Measurements on TiO2 (I41/amd) find an electronic permittivity of 6.25 (anatase, at 600 nm). When anatase titanium dioxide is calculated with PBEsol, the lowest zone-center optical phonon frequency (negative if imaginary) is 139.7 cm⁻¹ and the average ε∞ is 6.715.
When WMo3Se5Te3 (P3m1) (external pressure of 2 GPa) is calculated with rev-vdW-DF2, the cell length a is 3.363 Å, the lattice parameter c is 26.11 Å, the D_calc is 8.109 g cm⁻³, the mean distance to the closest neighbouring atom is 2.586 Å, the minimum first-shell coordination distance d_min of Mo is 2.538 Å and the first-shell Mo bond distance (max.) is 2.710 Å.
We ran SCAN on chromium hafnium zirconium nitride (Cr2HfZrN4) (Cmmm) (-1.5% biaxial strain parallel to (001)) and found that its theoretical electronic band gap is 0.00 eV.
When In2PSb (R3m) is calculated with HSEsol, the theoretical electronic band gap is 0.00 eV.
When gallium aluminum selenide (Ga3AlSe6) (Cm) is calculated with SevenNet-0 (machine-learned potential) (remark: doubtful: it relaxed to a cell whose proportions differ from the given one's by over 8%), the lowest zone-center optical phonon frequency (negative if imaginary) is 38.21 cm⁻¹.
We ran PBE+U on bismuth iron oxide (Bi2Fe4O9) (P2_1/c) and found that its cell length a is 6.138 Å, its length of lattice vector b is 8.585 Å, its lattice parameter c is 8.103 Å and its lattice parameter β (conventional cell) is 90.20 °.
In the lab, unstrained ZnBi2O6 (P42/mnm) shows an optical gap of 1.53 eV (diffuse reflectance). We ran PBE on ZnBi2O6 (Pmn21) (-2.4% uniaxial strain along [010]) (remark: doubtful: the gap is so narrow that the bands may be crossed or inverted) and found that its theoretical electronic band gap is 0.08 eV.
We ran PBE on tau-AlMn (P4/mmm) and found that its bulk modulus B0 is 131 GPa.
We ran MACE-MPA-0 (machine-learned potential) on RuNiSi4 (R-3m) (at 2.5 GPa) and found that its atomic volume is 14.1 Å³/atom.
We ran rSCAN on yttrium gallium nitride (YGa3N4) (P3m1) (remark: doubtful: it includes the strain energy of another functional's geometry) and found that its formation energy from the elements is -0.76 eV per atom.
When RuCoNiSi6 (P3m1) (+1.5% biaxial strain in the (0001) plane, other dimensions held) is calculated with PBE, the electronic density of states near the Fermi level (within about 0.2 eV) is 0.391 states/eV per atom, the E_strain is 6.338 meV/atom and the ⟨σ∥⟩ (tension positive) is 4.731 GPa.
When SnGeSi6 (P-42m) (+1.5% strain applied along the [110] axis) is calculated with PBE, the strain averaged over the two transverse directions is -0.311 %.